First-principles data

Ba2Cu3O4I2 (space group I4/mmm) | r²SCAN | formation enthalpy: -1.5 eV/atom
Pd2AgGe4 (space group R-3m) | r²SCAN | occupation n_4p per Ge atom: 2.6 | occupied Ge 4p band center relative to the Fermi level: -3.48 eV